Calculated properties

formula; system; method; remark; result
beta-Si₃N₄; Rh interstitial defect (Rhᵢ), charge -3, atom: N with 4 Si at 1.79 to 1.93 Å, 2.8 Å from the defect; r2SCAN; metastable, as the same atoms form a lower defect; "ground-state q_Bader(N) -2.28 e; defect-induced change in the Bader charge on nitrogen 0.03 e"
GaN; Li–Cd defect pair (Liᵢ–Cd_{Ga}), in the q = 0 charge state; r2SCAN; -; "average Bader charge of 2 N atoms 1.7 Å from the defect center -1.64 e; average Bader charge of 4 Ga atoms 2.7 Å from the defect center 1.58 e; atoms-in-molecules (AIM) charge of one nitrogen atom 2.7 Å from the defect's center -1.62 e; atoms-in-molecules (AIM) charge of one nitrogen atom 2.8 Å from the defect's center -1.66 e; atoms-in-molecules (AIM) charge of one nitrogen atom 2.9 Å from the defect's center -1.58 e; atoms-in-molecules (AIM) charge of one nitrogen atom 3.0 Å from the defect's center -1.58 e"
silanol-terminated SiO₂ (α-cristobalite, (101) face) with 4.9 single ≡Si–OH sites per nm²; "N atom (in C4H13N2O3Si; bonded to 2 C and Si; one of 2 alike) of the adsorbed product of the step O-SiH(NMe2)2* + O3 → O-SiH(NMe2)(NMeCH2-OOOH)* (earlier: SiH(NMe2)3 binds at O-H and loses NMe2 as HNMe2), at a coverage of 0.61/nm²"; r²SCAN on r²SCAN+rVV10 geometries; the product may have lower forms; "Bader atomic charge q(N) in the electronic ground state -1.57 e; Bader charge on core-ionised N, counting the hole's positive charge -1.34 e; number of electrons gained by the adsorbate on core-hole formation from Bader analysis, which overestimates the charge transfer 0.09"
surface-hydroxylated (0001) α-Al₂O₃ (areal density of bridging OH = 15.3 nm⁻²); "N atom (in a molecule with no bond to the surface; bonded to H and 2 Si; donating an H bond to O) of intact adsorbed SiMe3(NHSiMe3), at a coverage of 0.73/nm²"; r²SCAN on r²SCAN+rVV10 geometries; -; "Bader atomic charge q(N) in the electronic ground state -2.03 e; Bader charge on core-ionised N, counting the hole's positive charge -1.58 e; number of electrons gained by the adsorbate on core-hole formation from Bader analysis, which overestimates the charge transfer 0.07"